First-principles data

1. Mn2Os3Si (I4/mmm, tetragonal), (116) face: DFT (r2SCAN) E_surf 2.67 J/m²